Computed values

Compound  Space group  System  Functional  Theoretical smallest direct gap [eV]  experiment
GeSb$_2$SeTe$_3$  -  freestanding sheet  HSE06@PBE  0.734  -
orthorhombic SnGePbSiO$_8$  Imm2  -  HSE06  2.214  -
orthorhombic Ge$_2$SbNbO$_6$  Amm2  -  PBE0  3.303  -
rhombohedral Mg$_6$ZnO$_7$  R-3m  -  LDA  3.377  -
rhombohedral ZnGeCl$_6$  R-3  in the unit cell of ZnSnCl$_6$  PBE  1.306  -
orthorhombic InAlAsSb  Pmm2  -0.75% (100) biaxial strain  GW (G0W0@PBE)  0.541  -
trigonal ordered In$_{0.5}$Al$_{0.5}$N  P3m1  +1% (0001) biaxial strain  GLLB-SC  1.918  In0.5Al0.5N (alloy, wurtzite, P63mc): optical gap 2.56 eV (film, sputtered on sapphire, degenerate n-type 10^20-10^21 cm-3, Burstein-Moss shifted)
tetragonal Ba$_2$ZrTiO$_6$  P4mm  -  PBEsol  2.362  -